Compound, System, Method, Remark, Result
Si3N4 on the polar planes of GaN, "N atom (bonded to 1 H at 1.03 Å, 2 Si at 1.90 to 1.91 Å and 1 Ga at 2.11 Å; 4.0 Å from the defect's centre; 1.4 Å into the amorphous Si3N4 from the interface at the Ga face (0001) of GaN) at a Ga dangling bond (backed by three N) (charge +1; 1.1 Å into the GaN from the interface at the Ga face (0001) of GaN) in a stack", PBEsol ΔSCF on HSE06 geometries, atoms' shifts narrowly missed their lab check; one small model of the interface; includes this model's interface dipole, "N 1s core-level shift relative to the mean binding energy inside defect-free GaN 1.91 eV; initial-state term of the N 1s XPS chemical shift, measured from the mean peak position within the GaN layer of the defect-free model 1.37 eV; N 1s final-state shift vs. the average peak position in the interior of the pristine GaN 0.54 eV"
amorphous SiO2 surface with OH at an areal density of 4.1 nm⁻², "N atom (in C12H31MoN4; bonded to 2 C and Mo) of reacted Mo(NtBu)2(NMe2)2 (turned into C12H31MoN4 (with H from the slab, on O)), adsorbed at a surface density of 0.34 × 10¹⁴ per cm²", PBEsol ΔSCF on r²SCAN+rVV10 geometries, "not checked against measurements; one small patch, and a learned potential made the glass; the surface is metastable, as it has a lower form; other products may be lower", core-level N 1s binding-energy shift (relative to N bonded to 2 C and Mo in gaseous Mo(NtBu)2(NMe2)2) -0.04 eV
amorphous Al2O3 surface with OH at an areal density of 7.2 nm⁻², "N atom (bonded to 2 C) of intact adsorbed 1,2,4-triazole, adsorbed at a surface density of 0.90 × 10¹⁴ per cm²", PBEsol ΔSCF on r²SCAN+rVV10 geometries, "not checked against measurements; one small patch, and a learned potential made the glass; the surface is metastable, as it has a lower form", core-level N 1s binding-energy shift (relative to N bonded to 2 C in gaseous triazole) -0.24 eV
β-Si3N4(0001) with 6.0 NH2 and 6.0 NH per nm², "N atom (in C9H17N2Zr; bonded to 2 C and Zr; accepting an H bond from N; one of 2 alike) of the adsorbed product of the step N-H* + ZrCp(NMe2)3 → N-Zr(C5H5)(NMe2)2* + HNMe2, coverage 0.67 per nm²", r²SCAN ΔSCF on r²SCAN+rVV10 geometries, not checked against measurements; the product may have lower forms, N 1s core-level shift (CLS) referenced to N with 2 C and one Zr as bonded neighbors in an isolated ZrCp(NMe2)3 molecule -1.06 eV; initial-state part of the N 1s shift (relative to N bonded to 2 C and Zr in gaseous ZrCp(NMe2)3) -0.28 eV; final-state (screening) part of the N 1s shift (relative to N bonded to 2 C and Zr in gaseous ZrCp(NMe2)3) -0.78 eV